Simulation summary

crystal & symmetry & case & method & remark & result \\
\hline
AlN(0001) with every outermost Al atom capped, 75% by NH2 and 25% by NH3 & - & reaction N-H* + MoOF4 → N-MoOF3* + HF, supercell area 1.00 nm², p_gas = 10 Pa & transition-state theory on r2SCAN+rVV10 & this method missed its lab check on sticking probabilities; an unconfirmed saddle; includes a surface proton's move; other bonds change too; the polar slab has an unscreened field; the saddle may be that of another motion; with estimated vibrations & Arrhenius activation energy for reaction from the adsorbed state (250 °C) 0.79 eV; log10 A (s⁻¹), reaction from the adsorbed state, 250 °C 14.6; log10[k(250 °C)/s⁻¹] for the adsorbed precursor state reacting 7.0 \\
fluorinated (-111) surface of monoclinic HfO2 with 18.3 F atoms per nm² & - & reaction Hf(HCOO)2* + F* + HCOOH(g) → Hf(HCOO)3* + HF(g) at a top Hf atom (originally bonded to already come out onto the surface, 6.3 Å from its site, and has 6 F), 1.31 nm² cell of a rebuilt version of the surface & rev-vdW-DF2//r2SCAN+rVV10 & not checked against measurements; the surface has many rebuilt forms, and lower ones may exist; the surface is metastable, as it has a lower form & ΔE_uptake of the ligand 0.10 eV \\
bare Cu(111) & - & HfCl4 adsorbed on a full inhibitor layer of butylamine (bound by BuNH2 → C4H10N* + ½ H2; 6.1 per nm²), less one molecule per cell,, 1.48 nm² cell, gas at 10 Pa & transition-state theory on r2SCAN+rVV10 & not checked against measurements; the adsorbed precursor has a lower state, perhaps behind a barrier; with estimated vibrations & lg θeq for molecular adsorption at 250 °C, with no reactions considered -9.0 \\
adsorbed HCN on Al-terminated Al3Ta(110) & - & - & r2SCAN+rVV10//rev-vdW-DF2 & the same calculation in rev-vdW-DF2 missed its lab check & E_ads (negative if bound) -1.38 eV; formation energy relative to CH4(g), NH3(g) and H2(g) 2.21 eV \\
InP (F-43m) with Ge on 3.12% of the P sites (6.1×10²⁰ cm⁻³) & - & periodic array of neutral dopants, at the undoped r2SCAN+rVV10 lattice, no spin-orbit coupling & LAK on r2SCAN geometries & the same calculation in HSE06 missed its lab check & Burstein–Moss shift of the undoped host at the same hole concentration in the rigid-band approximation 0.315 eV; hole optical mass from rigid-band filling of the pure host to the same carrier concentration 0.551 m0; unscreened intraband plasma energy ħω_p of the dopant-free host with the Fermi level rigidly shifted to the same hole density 1.24 eV \\
formation of the MoHCl⁺/Cl⁻ ion pair (cation rearranged) in electron collisions with free MoHCl2 molecules & - & - & B2GP-PLYP-D3(BJ)//ωB97X-D3(BJ) & not checked against measurements & thermochemical threshold at 0 K 8.55 eV \\
amorphous HfO2 with 6.7×10¹⁴ OH/cm² & - & dimethylbis(methylcyclopentadienyl)hafnium adsorbed, supercell area of 1.19 nm² & rev-vdW-DF2//r2SCAN+rVV10 & not checked against measurements; crowded by its periodic images; one patch of a glass that a learned potential made & molecular E_ads, negative for exothermic adsorption -1.16 eV \\
silanol-terminated SiO2 (α-cristobalite, (101) face) with 4.9 single ≡Si–OH sites per nm² & - & surface O atom (bonded to H and Si, and to Sn of the adsorbate; donating an H bond to O; 0.3 Å below the adsorbate-free surface's top heavy atom) beside intact adsorbed Sn(OMe)4, 0.61 nm⁻² coverage & r2SCAN on r2SCAN+rVV10 geometries & - & ground-state partial charge on O from Bader analysis -1.47 e; Bader charge of O with the core hole (hole charge included) -0.89 e \\
reduced-density amorphous InGaZnO4 (ρ = 4.75 g cm⁻³) & - & O atom (neighbours Ga at 1.86 Å (which has 4 O), Zn at 1.91 Å (3 O), Ga at 2.05 Å (5 O); 2.7 Å from the defect) at interstitial H (charge 0; as H on metal; nearest metals Zn at 1.6 Å, Ga at 3.5 Å, Ga at 4.1 Å, Ga at 4.2 Å and In at 4.4 Å) & HSE06 on r2SCAN geometries & a learned potential made the glass; this form is never the stable one in HSE06 & integrated s spin density within the atom's PAW sphere 0.006 electrons; p component of the local spin magnetization in the PAW sphere 0.139 electrons \\
dissociative electron ionisation of an isolated NiBr(NH2) molecule into Ni(NH2)⁺, atomic bromine and 2 outgoing electrons & - & - & ωB97M-V//ωB97X-D3(BJ) & not checked against measurements & thermochemical threshold at 0 K 11.13 eV \\
stepped Ir(211) with one top-plane Ir atom replaced by B & - & structural relaxation displaces boron from the site & BEEF-vdW on rescaled rev-vdW-DF2 geometries & the same calculation in rev-vdW-DF2 missed its lab check on pure metals & substitutional impurity formation energy (μ_B set by gaseous BH3 minus 3/2 H2, μ_Ir by bulk solid Ir) -1.25 eV; ΔE_seg (this site minus the equivalent site at 4.6 Å depth) -1.97 eV \\
elementary step AlCl3F* → AlCl2F* + Cl* at the Al/Rh-terminated (110) surface of RhAl & - & - & harmonic transition-state theory on RPBE//rev-vdW-DF2 & - & log10 of the forward rate coefficient in s⁻¹ at 200 °C 6.5; log10 of the forward rate coefficient in s⁻¹ at 300 °C 7.6; log10 of the forward rate coefficient in s⁻¹ at 400 °C 8.3; log10 of the reverse reaction rate per site in s⁻¹ at unit coverages and 300 °C 5.8 \\
the aqueous cleavage of the Si-N bond of Si(NH2)2(OH)-NHSiH3 (a cluster model of silicon nitride) by water (helped by ethylenediamine) & - & 3 further explicit waters, etchant at 1 mol/L, associative path & r2SCAN-D4/SMD//B3LYP-D4 & this method missed its lab check & free energy of the pre-reaction complex with respect to the isolated reactants at 25 °C 6.4 kJ/mol; Gibbs free energy of the first transition state (Si-O bond formation and H transfer) relative to the separated reactants at 25 °C 44.7 kJ/mol; free-energy difference at 25 °C (first intermediate, an adduct, minus separated reactants) 35.9 kJ/mol; TS2 free energy referenced to the free reactants (H-transfer step, T = 25 °C) 47.5 kJ/mol; Gibbs free energy of the second intermediate (adduct) relative to the separated reactants at 25 °C -4.4 kJ/mol; free energy at 25 °C of the third activated complex (2 hydrogen transfers) with the separated reactants taken as zero 36.6 kJ/mol \\
dissociative electron ionisation of an isolated CFI2 molecule into CFI⁺, atomic iodine and 2 outgoing electrons & - & - & ωB97M-V//ωB97X-D3(BJ) & not checked against measurements & thermochemical threshold at 0 K 10.66 eV \\
Ru(0001), with a quarter layer of O in hcp hollows (2×2) & - & C atom (bonded to H, 2 C and Ru; one of 9 alike) of intact adsorbed RuCp2, coverage 0.99 per nm² & r2SCAN on r2SCAN+rVV10 geometries & - & ground-state partial charge on C from Bader analysis -0.11 e; range of initial-state C 1s core-level shifts among like atoms (max − min) 0.13 eV \\
dissociation of adsorbed CH3CH(CH2)NCHCNC(CH2)CH2 into adsorbed CH3CH(CH)NCHCNC(CH2)CH2 and H on Ni(111) & - & - & harmonic transition-state theory on r2SCAN+rVV10//rev-vdW-DF2 & the same calculation in rev-vdW-DF2 missed its lab check on barriers; its magnetic state may differ from rev-vdW-DF2's & log10 of the forward rate coefficient in s⁻¹ at 200 °C 9.8; log10 of the forward rate coefficient in s⁻¹ at 300 °C 10.4; log10 of the forward rate coefficient in s⁻¹ at 400 °C 10.9; log10 of the reverse reaction rate per site in s⁻¹ at unit coverages and 300 °C 8.3 \\
pristine Mo(110) & - & MoCl5 adsorbed on a full inhibitor layer of benzaldehyde (bound by benzaldehyde → C7H5O* + ½ H2; 2.0 per nm²), supercell area of 1.54 nm² & transition-state theory on r2SCAN+rVV10 & not checked against measurements; with estimated vibrations & Arrhenius activation energy Ea,des for desorption of the intact molecule, T = 400 °C 2.87 eV; log10(A_des / s⁻¹) for molecular desorption at 400 °C 18.1; lg(k_des/s⁻¹), molecular desorption, T = 250 °C -9.7; lg(k_des/s⁻¹), molecular desorption, T = 400 °C -3.4; lg(k_des/s⁻¹), molecular desorption, T = 550 °C 0.4 \\
monoclinic zirconium oxide & P2_1/c & H(i)-O(i) associate, net charge -1 e & DFT-r2SCAN & - & Bader charge on a single O atom at 0.5 Å from the defect centre -1.32 e; Bader charge on a single O atom at 2.2 Å from the defect centre -1.30 e; Bader charge on a single O atom at 2.3 Å from the defect centre -1.35 e; net Bader charge of one oxygen atom located 2.4 Å from the center of the defect, for the lower-valued of 2 kinds of site there -1.37 e; q_Bader(O) for one atom 2.4 Å from the defect center (higher of 2 distinct values at this distance) -1.28 e; q_Bader(Zr) averaged over 2 atoms 2.4 Å from the defect center 2.66 e \\
diamond cubic elemental silicon & Fd-3m & Ga(Si)-Fe(i) associate, charge 0, spin 3/2, about C3v symmetry, nucleus: Si with 4 Si at 2.34 to 2.39 Å and 1 Fe at 2.45 Å, 2.45 Å from the atom with the most spin, mean of 3 alike & PBEsol on HSE06 geometries & - & net unpaired spin inside the atomic Voronoi polyhedron 0.054 electrons \\
Hf0.5Zr0.5O2, tetragonal, S.G. P42/nmc, 6.25% of cation sites occupied by Si & - & +3% biaxial strain relative to the polar phase's (111) plane, lowest-energy orientation for this phase, one Hf15Zr15Si2O64 SQS cell & DFT-PBEsol & the same calculation in r2SCAN+rVV10 missed its lab check; the tetragonal cell is distorted, and is tetragonal only on average & mean static dielectric constant at fixed strain 29.6; out-of-plane static permittivity at fixed strain, fourfold axis about 55° from the film normal 23.5; minimum principal value of the static relative permittivity tensor at fixed strain 21.4; middle eigenvalue of the static dielectric tensor at fixed strain 27.5; maximum principal static dielectric constant, strain-clamped 39.9 \\
wurtzite Al0.75Sc0.25N with 4.17% Zn on the cation sublattice and 4.17% O on the anion sublattice & - & unstressed, one Al34Sc12Zn2N46O2 SQS, uniform polarity inversion across the flat-layer hexagonal state & HSE06 on r2SCAN+rVV10 geometries & not checked against measurements & ferroelectric switching energy barrier 131.3 meV per formula unit \\
bare Cu2O(111) & - & ordered monolayer of the thiol C2H6S (R-SH → RS* + H*, R = ethyl, H* on a surface anion), 4.84 molecules per nm², 3 per cell & rev-vdW-DF2 & this kind of calculation missed its lab check; such changes were mostly too negative; a non-stoichiometric surface may be more stable; the molecules pull a cation off the surface, and may etch it & work function change upon coating (vacuum level shift, no band bending) -1.49 eV \\
the reaction Ni(tmeda)Cl2* + SiCl3* → Ni(tmeda)Cl* + SiCl4* on Ni/Si-terminated NiSi(111) & - & tmeda: tetramethylethylenediamine & r2SCAN+rVV10//rev-vdW-DF2 & the same calculation in rev-vdW-DF2 missed its lab check; the path may rise further; only an estimate, as no saddle converged & barrier height from the separately adsorbed reactants 0.59 eV \\
bare α-Al2O3(0001) & - & Cl atom (in Cl3Ge; bonded to Ge, and to Al of the surface) of reacted GeCl4 (split into Cl3Ge (on Al and O) and Cl (on Al)), coverage 0.73 per nm² & PBEsol ΔSCF on r2SCAN+rVV10 geometries & not checked against measurements; other products may be lower & ΔBE(Cl 2p3/2) vs. Cl bonded to Ge in GeCl4(g) -0.81 eV \\